Calculated properties

Crystal & Case & Theory & Remark & Result \\
\hline
clean (001)-oriented monoclinic HfO$_2$ surface & O atom (bonded to Mo) of intact adsorbed MoO2Cl2, adsorbate coverage of 0.95 per nm² & r²SCAN ΔSCF on r²SCAN+rVV10 geometries & not checked against measurements; the surface is metastable, as it has a lower form; partly dissociated, with a bond stretched by over 18%; at best metastable, as a reacted form is lower; a bond of the surface opens & O 1s binding energy shift relative to O bonded to Mo in gas-phase MoO$_2$Cl$_2$ -2.02 eV; initial-state component of the O 1s binding energy shift with respect to O bound to Mo in gaseous MoO$_2$Cl$_2$ -0.43 eV; final-state contribution to the O 1s core-level shift relative to O bonded to Mo in gas-phase MoO$_2$Cl$_2$ -1.59 eV \\
gas-phase reaction cyclo[CH(SiI3)CHCHCHCH] → cyclo[CH(SiI2)CHCHCHCH] + I & - & PBE0-D3(BJ) & not checked against measurements & Δ$_r$H(298 K) 284.2 kJ/mol; Δ$_r$S(298 K, 1 bar) 149 J/(mol K) \\
a-InGaZnO$_4$ obtained at a quenching rate of 3 K ps⁻¹ & O atom (bonded to 1 In, 2 Ga and 1 Zn; 3.33 Å from the defect) at interstitial H (charge -1; as a hydroxyl; nearest metals Ga at 2.4 Å, In at 2.5 Å, In at 2.8 Å, In at 3.2 Å and Zn at 3.3 Å) & r²SCAN & not checked against measurements; a learned potential made the glass; it may ionize in a larger cell; metals trap two of the electrons, and in HSE06 such forms are almost never as stable as charge +1; includes a lasting rearrangement of the glass; without the cell's charged background, about 0.2 eV higher per unit of positive charge; with the core hole its sign may differ & O 1s XPS binding energy shift (initial-state approximation) referenced to the mean of all O sites in the defect-free film 0.32 eV; initial-state ΔBE(O 1s) vs. the same atom without the defect -0.44 eV \\
LaF$_3$(0001) slab & reaction La(C2H5)3* → La vacancy + La(C2H5)3(g) at a top La atom (originally bonded to 9 F), periodic surface cell, 1.33 nm² in area & r²SCAN+rVV10 & not checked against measurements & energy change on desorption of the etch product 4.06 eV \\